First-principles data

At the r2SCAN level, MgZn3Ga (space group P21/m) shows an incompressibility of 46 GPa.
According to r2SCAN, Th5Pb4 (space group P63/mcm) has an incompressibility of 76 GPa.
At the r2SCAN level, Cu2CdSnSeS3 (space group Cm) shows an incompressibility of 69 GPa.
According to r2SCAN, Sc6O (space group Pnma) has an incompressibility of 71 GPa.
According to r2SCAN, LaPtAl2Si (space group I4mm) has an incompressibility of 107 GPa.
According to r²SCAN+rVV10, C10H10Br6N2O2U (space group P-1) has an incompressibility of 13 GPa.
At the r2SCAN level, SnP2N4 (space group Cmm2) shows an incompressibility of 80 GPa.
According to r²SCAN+rVV10, antifluorite Rb2Se has an incompressibility of 16 GPa.
According to r²SCAN+rVV10, Sr2CaLaTe4 (space group P2/m) has an incompressibility of 43 GPa.
According to r2SCAN, Hf4SiC2P (space group P-6m2) has an incompressibility of 179 GPa.
According to r2SCAN, ScMgFe4 (space group F-43m) has an incompressibility of 105 GPa.
According to r²SCAN+rVV10, C8H20N6O4S2 (space group P-1) has an incompressibility of 18 GPa.
According to r2SCAN, Sc4SiTe3 (space group P2/c) has an incompressibility of 67 GPa.
At the r2SCAN level, Ti2Mn3Ge (space group P63/mmc) shows an incompressibility of 96 GPa.
According to r2SCAN, V6MnGe (space group Pm-3) has an incompressibility of 166 GPa.
At the r2SCAN level, SrAgAuGa2 (space group Imm2) shows an incompressibility of 69 GPa.